{"formula": "Cu2AlSn", "sg": "P-6m2", "case": "on the lattice of Au2AlSn", "xc": "PBE", "remark": "doubtful", "density of states within about 0.2 eV of the Fermi energy [states/eV per atom]": 0.338}
{"formula": "Sc3V3Bi2", "sg": "Amm2", "xc": "PBEsol", "remark": "doubtful", "density of states within about 0.2 eV of the Fermi energy [states/eV per atom]": 1.186}